First-principles data

the gas-phase reaction CoCl2 → CoCl + Cl
functional: CCSD(T)//PBE0-D3(BJ)
remark: a large T1 diagnostic
bond dissociation enthalpy (BDE) at 298 K: 427.7 kJ mol⁻¹

reaction MoO(acac)2(OH)* → MoO2(acac)2* + H* on Mo(110), acac: acetylacetonate
functional: rev-vdW-DF2
remark: this method missed its lab check; the program warned about an electronic state
activation barrier relative to the adsorbed reactant: 1.25 eV

rutile GeO2 [P42/mnm], Al on Ge's site, in its lowest form at each charge
functional: HSE06
remark: not checked against measurements
ΔE_f (q = -1, E_F = E_VBM) at a hydrostatic volume change ΔV/V_0 = -1.5%: -1 meV
ΔE_f (q = -1, E_F = E_VBM) at a hydrostatic volume change ΔV/V_0 = +1.5%: 0 meV
formation enthalpy change of the defect in charge state -1 with -2% equibiaxial strain in the (001) plane, Fermi energy at the valence-band edge: 18 meV
formation enthalpy change of the defect in charge state -1 with +2% equibiaxial strain in the (001) plane, Fermi energy at the valence-band edge: -4 meV
change in defect formation energy at -1% strain under uniaxial stress along [100], charge state -1, Fermi level at the VBM: 8 meV
change in defect formation energy at +1% strain under uniaxial stress along [100], charge state -1, Fermi level at the VBM: 5 meV

three-coordinated Si defect (2 × N, 1 × O neighbors) near the interface of Si(001) with Si4O5N2, 1.9 Å into the amorphous Si4O5N2 from interface 1, total charge +1, reaction: Si-H + H on an anion → bare Si + H2
functional: r2SCAN
remark: one path at one site in one model; the bonds that change differ from those named; not checked against measurements
reverse barrier: 0.97 eV

bare TiN(100), MoCl5 adsorbed on a full inhibitor layer of pyrrole (bound by pyrrole → C4H4N* + ½ H2; 3.9 per nm²), less one molecule per cell,, 1.78 nm² cell, gas at 10 Pa
functional: transition-state theory on optB88-vdW//r2SCAN+rVV10
remark: not checked against measurements; with estimated vibrations
log₁₀ of the equilibrium fractional surface coverage of the undissociated molecule at 400 °C, reactions excluded: 0.0

non-crystalline InGaZnO4, O atom (neighbours Ga at 1.91 Å (which has 4 O), In at 2.21 Å (4 O), In at 2.33 Å (6 O), In at 2.42 Å (6 O); 1.95 Å from the defect) at an O vacancy (charge +2; the missing O was bonded to 3 In and 1 Zn; nearest metals In at 2.2 Å, Zn at 2.3 Å, In at 2.4 Å, In at 2.6 Å and Ga at 3.1 Å)
functional: LAK on r2SCAN geometries
remark: such values missed their lab check; a learned potential made the glass; the sign means little, as η is near 1
C_Q (e²qQ/h) of ¹⁷O: -1.39 MHz
quadrupole asymmetry parameter η: 0.92

antipolar Pbca phase of HfO2 with Y and Nb substituted on 6.25% and 6.25% of the cation sites, respectively, relaxed lattice parameters and positions (zero stress), one Hf28Y2Nb2O64 SQS, no configurational averaging
functional: r2SCAN
remark: not checked against measurements
calculated energy band gap (counting any defect levels): 3.6 eV

surface-chlorinated rutile-type TiO2(110) with Cl areal densities of 2.6 nm⁻² (terminal) and 2.6 nm⁻² (bridging), etch step *TiCl2 + HCl(g) → *TiCl2-Cl + H (on 1 O) (HCl splitting its H-Cl bond), site containing one Ti center with initial ligands O (1.83, 1.84, 1.96, 2.01 Å) and Cl (2.47, 2.50 Å), 1.15 nm² slab cell
functional: r2SCAN+rVV10
remark: includes the strain of a crowded layer; sensitive to the slab's thickness; the saddle covers only a later part of the step
zero-point energy correction to the activation barrier, relative to the adsorbed state: 0.00 eV
difference in zero-point vibrational energy between the transition state and the separated reactants: 0.04 eV

first transition state in the aqueous cleavage of the Sn-O bond of Sn(CH3)(OH)2-OSn(OH)2CH3 (a cluster model of a tin-oxo resist) by F⁻, 3 further explicit waters, etchant at 1 mol/L, a path on which the metal first binds the new group; at this point: Sn-F forms
functional: B3LYP-D4/C-PCM
Sn-O bond distance (bond to the leaving group): 2.051 Å
magnitude of the unstable-mode frequency: 68 1/cm
forming Sn–F bond distance: 2.895 Å
∠(forming bond, bond to LG): 60 deg

monoclinic-phase (001) HfO2 on top of a-SiO2, O atom (bonded to 1 Si at 1.63 Å and 2 Hf at 2.02 to 2.35 Å; 3.3 Å from the defect's centre; at the interface) at an O vacancy (charge -1; spin moment 1 μB; 0.2 Å into the monoclinic HfO2 from the interface) in a stack
functional: HSE06
remark: one small model of the interface
net charge on O from ground-state IAO population analysis: -0.85 e

the aqueous cleavage of the Ge-Si bond of Ge(SiH3)(OH)2-SiH3 (a cluster model of SiGe) by HF2⁻, 2 further explicit waters, etchant at 1 mol/L, associative path
functional: B3LYP-D4/C-PCM
remark: this method missed its lab check; ωB97M-V's barriers for Ge and SiGe are far above those from measured etch rates
ΔG at 25 °C from the lower to the upper of the two points defining the ωB97M-V barrier: 148.5 kJ mol⁻¹

Σ3 (112) symmetric tilt grain boundary about the [1-10] axis in CsCl-type NiAl, with P substituting for Ni, solute concentration per unit boundary area: 4.98 nm⁻²
functional: LAK + Landauer transport
remark: the same calculation in r2SCAN missed its lab check on pure metals' clean boundaries; the solute changed the boundary's structure; may not be converged
ΔRA relative to the clean boundary: 1.03 fΩ m²
RA: 1.34 fΩ m²
mean electron reflection probability: 58.3 %
area-normalised Landauer conductance, G/A: 0.4363 ×10¹⁵ S/m²